DFT results

formula	space group	system	method	remark	result
BaLiBi	P63/mmc	-	GLLB-SC	-	hole mass (harmonic mean over directions) 0.201 m_e
SrTiO3	P4mm	on the lattice of BaTiO3	GLLB-SC	doubtful	hole mass (harmonic mean over directions) 1.705 m_e
monoclinic double perovskite NbYSr<sub>2</sub>O<sub>6</sub>	-	at 8 GPa	DFT (r2SCAN)	doubtful	hole mass (harmonic mean over directions) 3.048 m_e
orthorhombic MgLi<sub>2</sub>Br<sub>4</sub>	No. 65	-	DFT (PBEsol)	doubtful	hole mass (harmonic mean over directions) 0.875 m_e
Zn2TeSe	P-4m2	-	DFT (r2SCAN)	-	hole mass (harmonic mean over directions) 0.259 m_e
C10H4F3NO2S	P21/c	at 8 GPa	LAK	doubtful	hole mass (harmonic mean over directions) 4.243 m_e
tetragonal In<sub>2</sub>MgSe<sub>4</sub>	No. 111	-	DFT (r2SCAN)	-	hole mass (harmonic mean over directions) 0.446 m_e
tetragonal AlIn<sub>3</sub>P<sub>2</sub>Sb<sub>2</sub>	No. 115	-	mBEEF	-	hole mass (harmonic mean over directions) 0.113 m_e
orthorhombic SeOH<sub>2</sub>	No. 29	-	TASK	-	hole mass (harmonic mean over directions) 1.858 m_e
1T-Sc<sub>2</sub>CCl<sub>2</sub>	-	-	PBEsol+U+SOC	doubtful: the result may have an error that comes from the set-up or the analysis	hole mass (harmonic mean over directions) 1.054 m_e
Zn2WO4	C2/c	-	DFT (PBEsol)	-	hole mass (harmonic mean over directions) 0.440 m_e
CsKCdPb	Ama2	-	TASK	-	hole mass (harmonic mean over directions) 2.203 m_e
rhombohedral Al<sub>3</sub>Ga<sub>5</sub>Sb<sub>8</sub>	No. 160	-	DFT (PBEsol)	doubtful: the gap is so narrow that the bands may be inverted	hole mass (harmonic mean over directions) 0.066 m_e
monoclinic C<sub>10</sub>H<sub>6</sub>Tl<sub>2</sub>F<sub>4</sub>N<sub>4</sub>	No. 12	at 4 GPa	GLLB-SC	doubtful	hole mass (harmonic mean over directions) 2.378 m_e
CS2	Pbcn	-	rev-vdW-DF2	-	hole mass (harmonic mean over directions) 1.094 m_e
tetragonal Ba<sub>5</sub>As<sub>2</sub>OTe	No. 123	-	DFT (PBEsol)	-	hole mass (harmonic mean over directions) 0.250 m_e; shear modulus (Hill average) 20.87 GPa; Young's modulus (Hill average) 52.80 GPa; elastic constant C11 79.23 GPa; elastic constant C12 19.98 GPa
monoclinic Ba<sub>2</sub>CN<sub>2</sub>Cl<sub>2</sub>	No. 12	-	DFT (PBEsol)	doubtful	hole mass (harmonic mean over directions) 4.973 m_e
LaInHgS3	#63	+0.5% uniaxial deformation along [100]	DFT (r2SCAN)	-	hole mass (harmonic mean over directions) 0.495 m_e; energy relative to the unstrained cell 0.052 meV/atom; uniaxial stress, positive in tension 0.149 GPa
orthorhombic Ga<sub>2</sub>STe<sub>2</sub>	No. 44	(100) in-plane biaxial strain of -0.75%	DFT (PBEsol)	doubtful: two programs disagree under PBEsol	hole mass (harmonic mean over directions) 0.251 m_e
cubic AlLiK<sub>2</sub>H<sub>6</sub>	-	-	DFT (PBEsol)	-	hole mass (harmonic mean over directions) 0.563 m_e; median energy of the optical transitions 6.446 eV
LiBi4Sb3O14	C2/c	-	DFT (PBEsol)	doubtful	hole mass (harmonic mean over directions) 3.903 m_e
monoclinic ZrHgAg<sub>2</sub>S<sub>2</sub>Te<sub>2</sub>	No. 5	-	DFT (r2SCAN)	-	hole mass (harmonic mean over directions) 0.793 m_e
rhombohedral Sc<sub>2</sub>MgSiSe<sub>6</sub>	No. 148	-	DFT (PBEsol)	-	hole mass (harmonic mean over directions) 0.189 m_e
monoclinic Zn<sub>2</sub>Mg<sub>2</sub>TeS<sub>3</sub>	No. 8	-	hybrid DFT (HSE06)	doubtful	hole mass (harmonic mean over directions) 0.447 m_e
trigonal IrKO<sub>2</sub>	No. 164	-	DFT (r2SCAN)	-	hole mass (harmonic mean over directions) 1.980 m_e; shear modulus (Hill average) 53.87 GPa; Young's modulus (Hill average) 141.1 GPa; elastic constant C11 252.4 GPa; elastic constant C12 98.00 GPa
trigonal ZnCd<sub>5</sub>STe<sub>5</sub>	No. 156	-	DFT (r2SCAN)	-	hole mass (harmonic mean over directions) 0.270 m_e
hexagonal ZrMgTe<sub>2</sub>	No. 194	-	TM	doubtful: the gap is so narrow that the bands may be inverted	hole mass (harmonic mean over directions) 0.688 m_e
rhombohedral InLa<sub>3</sub>Ba<sub>3</sub>O<sub>9</sub>	No. 146	-	DFT (r2SCAN)	doubtful	hole mass (harmonic mean over directions) 2.233 m_e
orthorhombic Y<sub>2</sub>SiO<sub>5</sub>	No. 62	-	DFT (r2SCAN)	doubtful	hole mass (harmonic mean over directions) 2.020 m_e
rhombohedral In<sub>2</sub>PAs	No. 166	-	r2SCAN+D3(BJ)	-	hole mass (harmonic mean over directions) 0.104 m_e
trigonal ZrCaSeO<sub>6</sub>	No. 149	+1.6% biaxial (11-20) strain at constant perpendicular cell length	DFT (PBEsol)	doubtful	hole mass (harmonic mean over directions) 5.565 m_e
triclinic Bi<sub>4</sub>MgO<sub>8</sub>	No. 2	-	TM	-	hole mass (harmonic mean over directions) 1.251 m_e; median energy of the optical transitions 5.067 eV